First-principles data

Task: estimate the r²SCAN result for Ba₂La₂CuAgO₈ in Amm2.
Answer: formation energy -2.35 eV/atom

Task: estimate the r²SCAN result for WVS₂Te₂ in P6̄m2 (FM spin arrangement) (remark: doubtful: it includes the strain energy of another functional's geometry).
Answer: formation energy -0.51 eV/atom

Task: estimate the PET-OMAD-S (machine-learned potential) result for Be2GeSiAs4 in P1.
Answer: formation energy -0.16 eV/atom

Q: What does r²SCAN give for MoPd₃Rh₅ in Imm2?
A: The formation energy is -0.07 eV/atom.

Q: What does AM05 give for Ti₆CrAl₅ in P2/m (remark: doubtful: it includes the strain energy of another functional's geometry)?
A: The formation energy is -0.31 eV/atom.

Task: estimate the GGA-PBEsol result for Cd₂ZnSSe₂ in Cmc2₁.
Answer: formation energy -0.62 eV/atom

Task: estimate the r²SCAN result for TiCoCu in I4mm.
Answer: formation energy -0.19 eV/atom

Q: What does rMS-RPBEl give for TlCdCrF6 in P312 (remark: doubtful: it includes the strain energy of another functional's geometry)?
A: The formation energy is -2.21 eV/atom.

Task: estimate the r²SCAN result for MnRu₃Al₂ in P4/mmm (remark: not the ground state).
Answer: formation energy -0.54 eV/atom

Q: What does r²SCAN give for LaRu₂SiP in I4mm?
A: The formation energy is -1.08 eV/atom.

Q: What does GGA-PBEsol give for Ni₆In₂SnSb in P6̄m2?
A: The formation energy is -0.16 eV/atom.

Task: estimate the PET-OMAD-S (machine-learned potential) result for HfNbCGe in P3̄m1.
Answer: formation energy -0.76 eV/atom

Q: What does HSE give for HgMoF₆ in R3̄m (remark: doubtful: it includes the strain energy of another functional's geometry)?
A: The formation energy is -2.15 eV/atom.

Q: What does GGA-PBEsol give for Pt₇Pd in Fm3̄m?
A: The formation energy is -0.02 eV/atom.

Task: estimate the rVV10 result for C12H16NiO2Se8 in P-1.
Answer: formation energy -0.03 eV/atom

Task: estimate the MS-PBEl result for InZr₃C₂ MAX phase (remark: doubtful: it includes the strain energy of another functional's geometry).
Answer: formation energy -0.87 eV/atom

Task: estimate the RPA@r²SCAN result for SrNiSi₂ in Cmcm.
Answer: formation energy -0.46 eV/atom

Q: What does PET-OMat-S (machine-learned potential) give for Ge6S5 in C2/m?
A: The formation energy is -0.06 eV/atom.

Task: estimate the PET-OMat-S (machine-learned potential) result for MoZn6 in Fm-3m.
Answer: formation energy -0.05 eV/atom

Q: What does MACE-MPA-0 (machine-learned potential) give for NiAg₂CuIn₂ in P3m1?
A: The formation energy is 0.04 eV/atom.

Q: What does DFT-LDA give for Ir₃Ag₄Cu in P2/m (remark: doubtful: it includes the strain energy of another functional's geometry)?
A: The formation energy is 0.46 eV/atom.

Task: estimate the PBEsol+D3(BJ) result for BaMgAsF in P4/nmm (remark: doubtful: it includes the strain energy of another functional's geometry).
Answer: formation energy -2.10 eV/atom

Q: What does SCAN+rVV10 give for CsBiF₄ in C2 (remark: doubtful: it includes the strain energy of another functional's geometry)?
A: The formation energy is -2.70 eV/atom.

Q: What does rev-vdW-DF2 give for Zr₂Pt₃SSe₉ in Cm?
A: The formation energy is -0.76 eV/atom.

Q: What does HSE give for Ti₂Ag₂CoCuAl₂ in P4̄m2 (remark: doubtful)?
A: The formation energy is -0.21 eV/atom.

Q: What does PET-OMat-S (machine-learned potential) give for Co₃Pt₅ in P4/mmm?
A: The formation energy is -0.11 eV/atom.

Task: estimate the SCAN+rVV10 result for ordered Mg₀.₅Hg₀.₅S in P3m1.
Answer: formation energy -0.93 eV/atom

Q: What does PET-MAD-S 1.6 (machine-learned potential) give for Zn₄S₂SeTe in P3m1?
A: The formation energy is -0.82 eV/atom.

Q: What does MACE-MPA-0 (machine-learned potential) give for RbNaCdTe₂ in Cm?
A: The formation energy is -0.82 eV/atom.

Q: What does BEEF-vdW give for Mg₃Zn₄Te₇ in Cm (remark: doubtful: it includes the strain energy of another functional's geometry)?
A: The formation energy is -0.64 eV/atom.

Q: What does GGA-PBEsol give for ZnPb₄S₄Se in P1?
A: The formation energy is -0.52 eV/atom.

Task: estimate the PET-OMAD-S+D3(BJ) (machine-learned potential) result for CaNaAuGeS₄ in C2.
Answer: formation energy -0.97 eV/atom